formula  space group  system  experimental value  functional  result
BiInO3  Cm  -  -  r2SCAN  calculated smallest direct gap 3.552 eV
Li2PbS3  Imm2  on the lattice of Li2SnS3  -  LDA  calculated smallest direct gap 0.992 eV
Cu$_2$CdSiSe$_4$  Pmn2$_1$  -  -  LDA  calculated smallest direct gap 0.188 eV
TiPtSi  F-43m  -  -  HSE06  calculated smallest direct gap 2.637 eV
CaAl2Se4  I-4  -  -  evGW0@r²SCAN  calculated smallest direct gap 4.760 eV
KBrF6  R-3m  -  -  rMS-RPBEl  calculated smallest direct gap 4.017 eV
Li$_3$AgCl$_4$  R3m  (0001) in-plane biaxial strain of -1%  -  optB86b-vdW  calculated smallest direct gap 2.687 eV
TlSbTeO6  P312  -1% biaxial strain in the (0001) plane  -  HSEsol  calculated smallest direct gap 3.355 eV
Cu2O  Pn-3m  -  band gap = 2.2 eV (cuprite)  HSE06  calculated smallest direct gap 2.030 eV
Te$_2$P$_2$Se  R-3m  -  -  rev-vdW-DF2  calculated smallest direct gap 0.385 eV
HgCd3Te4  Amm2  on the lattice of HgZn3Te4  Cd0.75Hg0.25Te (alloy, F-43m): optical gap = 1.15 eV (film, electrodeposited as x = 0.72, annealed at 300 C with Hg loss, optical absorption)  HSE06  calculated smallest direct gap 1.380 eV
Mg2CdSe2Te  Cmc21  -  -  r2SCAN  calculated smallest direct gap 2.457 eV
Sc$_2$YN$_3$  Cmcm  using the Sc$_2$InN$_3$ cell parameters  -  HISS+SOC  calculated smallest direct gap 1.434 eV
LuBrI$_2$  P2$_1$/m  -  -  HSE06  calculated smallest direct gap 3.590 eV
KBiTe2  R3m  at 3 GPa  -  DD-RSH-CAM  calculated smallest direct gap 2.125 eV
Ba$_2$SrMg$_2$As$_4$  C2/m  -  -  M06-SX  calculated smallest direct gap 0.691 eV
YZnPO  P4/nmm  -  -  HSE06  calculated smallest direct gap 2.056 eV
KGaTe$_2$  I4/mcm  -  -  HISS  calculated smallest direct gap 2.029 eV; hole mass (harmonic mean over directions) 0.561 m_e
PbCdBr$_2$I$_2$  C2/m  -  -  GW (G0W0@HSE06)  calculated smallest direct gap 4.280 eV
Al$_3$As$_2$Sb  P3m1  -  -  WC  calculated smallest direct gap 0.619 eV
Cd$_2$In$_2$O$_5$  R3m  -  -  DSH  calculated smallest direct gap 2.349 eV
MgHg$_3$ZnTe$_5$  R3m  pressure: 3 GPa  -  HSE06  calculated smallest direct gap 0.755 eV
As$_4$O$_2$S$_2$TeSe  Cm  -  -  HSE06+D3(BJ)  calculated smallest direct gap 1.412 eV; hole mass (harmonic mean over directions) 0.444 m_e
MgZrTiO5  Cmc21  -  -  HISS  calculated smallest direct gap 5.919 eV